DFT results

PET-MAD-S 1.6 (machine-learned potential) predicts that a (001)-oriented surface of cubic HfS2 (Fd-3m, #227) (10.2 Å film) has a surface energy of 0.64 J/m2.
r2SCAN+SOC gives a (100)-oriented surface of tetragonal ScTi2PtN (I4/mcm, #140) (8.5 Å film) (remark: doubtful: it includes the strain energy of another functional's geometry) a surface energy of 2.10 J/m2.